Simulation summary

tetragonal TiAl₃ [I4/mmm], vacancy-mediated migration of niobium, begun from Nb on an Al site and an Al vacancy, lowest pair configuration with Nb relocated to an Ti site by optB86b-vdW on r2SCAN geometries (remark: the same calculation in r2SCAN missed its lab check) -> activation energy of diffusion at a fixed vacancy concentration 0.96 eV
tetragonal Ti₂CN [I4₁/amd], vacancy-mediated migration of chromium, atomically ordered alloy, impurity substituting for titanium and paired with a vacant titanium site by RPBE on r2SCAN geometries (remark: the same calculation in r2SCAN missed its lab check) -> activation energy of diffusion at a fixed vacancy concentration 3.72 eV